{"compound": "D022 VAl₃", "method": "vdW-DF-cx", "V spin moment [μ_B]": 0.00}